Simulation summary

rev-vdW-DF2 run on deposition of NiAl(s) from Ni(PF₃)₄(g), 1/2 (AlCl₃)2(g) and 3/2 H₂(g) releasing 4 PF₃(g) and 3 HCl(g) (remark: this method missed its lab check, putting depositions too far uphill) finished: Gibbs free energy of reaction at 300 °C and 1 bar partial pressure of each gas = 0.31 eV, Gibbs free energy of reaction at 400 °C and 1 bar partial pressure of each gas = -0.31 eV